CsInTe2 (I4/mcm): calculated and measured properties

Band gap
- calculated, r2SCAN+rVV10: 1.49 eV
- calculated, DFT-HSE06: 1.93 eV
- calculated, DD-r2SCANH with spin-orbit coupling: 2.04 eV
- calculated, DFT-PBE: 1.24 eV
- calculated, DFT-r2SCAN: 1.58 eV
- lab: 2.16 eV